Calculated properties

According to LAK on r2SCAN geometries, an In atom (bonded to 4 O at 2.05 to 2.12 Å) in In-Zn-O in the amorphous phase (In:Zn at. ratio 2:1) (defect-free, quenched sample 8) (remark: such values missed their lab check, which had only other elements; a learned potential made the glass) has a quadrupole coupling C_Q of ¹¹⁵In of 223 MHz.